Q: What does DD-PBE0 on HSE06 geometries give for a vanadium substitutional on silicon neighboring a fluorine substitutional on carbon in 4H-silicon carbide (4H polytype, charge 0, spin 1, on the hexagonal site of Si and the quasi-cubic site of C, about Cs symmetry, nucleus: Si with 4 C at 1.85 to 1.91 Å, 3.07 Å from the atom with the most spin, mean of 2 alike) (remark: the isotropic part lacks core polarization)?
A: The isotropic ²⁹Si hyperfine coupling a is -12.1 MHz and the axial ²⁹Si hyperfine coupling b (A∥ = a + 2b) is -0.83 MHz.

Q: What does LAK on r2SCAN geometries give for an O atom (bonded to 3 Ga at 1.86 to 1.91 Å) (the lower in coupling of 2 such) in amorphous In-Ga-O with In:Ga = 1:5 (non-defective cell, melt-quench realization 8) (remark: such values missed their lab check; a learned potential made the glass)?
A: The quadrupole coupling C_Q of ¹⁷O is 4.80 MHz.

Task: estimate the rev-vdW-DF2 result for the reaction Pt(CH2CHCH2)2* → Pt(CH2CHCH2)(CH2CHCH)* + H* on Si-terminated PtSi(011) (axes b < a < c) precovered with 17.7 Pt per nm² (1.58 nm² cell) (remark: this method missed its lab check on clean surfaces' barriers; DFT didn't follow the whole path).
Answer: energy of the transition state relative to the gas-phase reactant -2.04 eV

Task: estimate the HISS result for a regular Si-O bond near the interface of SiO2 on Si0.75Ge0.25(001) strained to Si (0.6 Å into the Si0.75Ge0.25 from interface 1, total charge 0, reaction: Si-O + NH3 → Si-NH2 + H-O) (remark: one path at one site in one model; the bonds that change differ from those named; not checked against measurements).
Answer: energy of the initial state relative to the neutral site alone and NH3 in the gas 0.53 eV, energy of the transition state relative to the neutral site alone and NH3 in the gas 2.37 eV and energy of the final state relative to the neutral site alone and NH3 in the gas 2.06 eV

Task: estimate the DFT-r2SCAN result for interstitial O near the interface of amorphous HfO2 on amorphous In2O3 (2.3 Å into the amorphous In2O3 from interface 2, bonded to 1 In + 1 O at charge +2, bonded to 3 In at charge -2) (remark: one site in one model; the glass itself may hold the carrier; not converged with the cell's size; the same calculation in HSE06 missed its lab check).
Answer: transition level above valence band of amorphous In2O3 (+1/0) 0.54 eV

Q: What does r2SCAN molecular dynamics give for a recoiling Si atom in Si3N4 (β-Si3N4 structure, bonded to 4 N, 182-atom cell at 0 K, kicked along [-0.54 0.06 0.49 -1], 34° from pointing at a bonded neighbour, on a line that passes 0.3 Å from the Si atom 3.0 Å ahead) (remark: not checked against measurements; from the kinematics of one head-on collision with a free atom)?
A: The minimum H ion energy to give the threshold recoil (for any lasting damage) is 695 eV, the minimum He ion energy to give the threshold recoil (for any lasting damage) is 213 eV, the minimum B ion energy to give the threshold recoil (for any lasting damage) is 116 eV, the minimum F ion energy to give the threshold recoil (for any lasting damage) is 96.6 eV, the minimum Ar ion energy to give the threshold recoil (for any lasting damage) is 95.9 eV and the minimum As ion energy to give the threshold recoil (for any lasting damage) is 117 eV.

Q: What does RPBE//r2SCAN+rVV10 give for O-adsorbed Ir(111) (θ = 3.9 O/nm², initially adsorbate-free surface) (A = 0.76 nm² per surface cell) (remark: r2SCAN+rVV10 missed its lab check on level shifts)?
A: The work function is 5.64 eV and the change in work function from the unmodified surface is 0.28 eV.

Q: What does DFT-r2SCAN give for the H(i)-Na(Ca) complex in fluorite calcium fluoride (charge 0, atom: Ca with 8 F at 2.24 to 2.48 Å and 1 H at 2.31 Å, 2.3 Å from the defect)?
A: The Bader charge of Ca (ground state) is 1.68 e and the change in the Bader charge of Ca (from the perfect crystal) is -0.01 e.

Q: What does r2SCAN molecular dynamics give for one impact of a neutral 50 eV Ar atom on amorphous SiO2 with 4.1 Si-CH3 per nm² (incident along the normal, on a line that passes 0.98 Å from H 1.2 Å above the top and 1.54 Å from H 1.4 Å above the top, slab at 0 K, depths below the host's highest atom, negative above it) (remark: one trajectory, not a mean; a learned potential made the glass)?
A: The distance from the projectile to its nearest atom (at 0.8 fs) is 2.96 Å, the distance from the projectile to its nearest atom (at 5 fs) is 2.36 Å, the distance from the projectile to its nearest atom (at 9.2 fs) is 1.85 Å, the distance from the projectile to its nearest atom (at 13.6 fs) is 1.66 Å, the distance from the projectile to its nearest atom (at 18 fs) is 1.92 Å and the distance from the projectile to its nearest atom (at 22.8 fs) is 1.86 Å.

Q: What does r2SCAN ΔSCF on r2SCAN+rVV10 geometries give for a Si atom (in C8H21N2Si; bonded to H and 2 N, and to 4 Mo of the surface) of reacted SiH2(NHtBu)2 (split into C8H21N2Si (on Mo) and H (on Mo)) on bare (110)-oriented molybdenum surface (surface coverage 0.65 nm⁻²) (remark: its lab check passed, but had no case like this; other products may be lower)?
A: The core-level Si 2p3/2 binding energy (from the Fermi level, calibrated to one measured line) is 100.20 eV.

Q: What does DD-RSH-CAM give for the Ca(B) defect in cubic boron arsenide (remark: not converged with the cell's size; this method missed its lab check)?
A: The transition level above valence band (+1/0) is 0.33 eV and the transition level below conduction band (+1/0) is 1.47 eV.

Q: What does DFT-r2SCAN give for an O atom (bonded to 2 In, 1 Ga and 1 Zn; 3.12 Å from the defect) at interstitial H (charge +1; as a hydroxyl; nearest metals In at 2.5 Å, In at 2.5 Å, In at 2.6 Å, In at 3.1 Å and Ga at 3.3 Å) in amorphous mixed oxide of indium, gallium and zinc in the atomic proportions 3:2:1 (remark: not checked against measurements; a learned potential made the glass; without the cell's charged background, about 0.2 eV higher per unit of positive charge; with the core hole its sign may differ)?
A: The initial-state O 1s binding-energy shift (relative to its element's mean in the defect-free film) is 0.35 eV and the initial-state O 1s binding-energy shift (relative to the same atom without the defect) is 0.06 eV.